Simulation summary

Q: What does HSE give for Rb2Pb2Si2O7 (P-3m1)?
A: The computed energy band gap is 4.37 eV.

Task: estimate the r2SCAN+U result for Cu3MgFe2O8 (R-3m).
Answer: C11 284 GPa, C12 157 GPa, C13 130 GPa, C33 301 GPa, C44 56.9 GPa and C14 23.1 GPa

Q: What does r2SCAN+rVV10 give for Sn4Sb2AsSe (Fmm2)?
A: The bandwidth of hyperbolic dispersion is 0.00 eV and the average interband dielectric loss factor ε″ over the 800–2500 nm band is 45.

Task: estimate the r²SCAN result for ScRh4Sn6 (I-42m).
Answer: bandgap calculated with spin–orbit coupling (SOC) 0.00 eV